First-principles data

Calculations on CsCl-type PrHg with r²SCAN yield a N(E_F) of 1.01 per eV per atom.